According to PBEsol, Heusler LiAg2In (Fm-3m) (remark: not checked against measurements) has a squared Drude plasma energy of 68.1 eV². At the HSE06 level, the V_O-Mg_Si associate in alpha-quartz SiO2 (P3221) (in its lowest form at each charge) (remark: the supercell may bias an open shell's anisotropy; its two charges lie on unlike sites or axes; not checked against measurements) shows a transition level above the valence band top at a hydrostatic volume change of -1.5% (-1/-2) of 5.264 eV, a transition level above the valence band top at a hydrostatic volume change of +1.5% (-1/-2) of 5.292 eV, a transition level above the valence band top at -2% biaxial strain in the (001) plane (-1/-2) of 5.217 eV, a transition level above the valence band top at +2% biaxial strain in the (001) plane (-1/-2) of 5.332 eV, a transition level above the valence band top at -1% strain under uniaxial stress along [100] in the most favourable orientation (-1/-2) of 5.285 eV and a transition level above the valence band top at +1% strain under uniaxial stress along [100] in the most favourable orientation (-1/-2) of 5.287 eV. According to r²SCAN-D4//ωB97X-D3(BJ), the gas-phase dissociation Se(NEtMe)(OH) → Se(OH) + NEtMe (remark: not checked against measurements) has a bond dissociation energy at 0 K of 2.05 eV. According to ωB97M-V//ωB97X-D3(BJ), the gas-phase dissociative ionization e⁻ + RhO(OH) → Rh(OH) + O⁺ + 2 e⁻ (remark: not checked against measurements) has a thermochemical threshold energy at 0 K of 17.65 eV.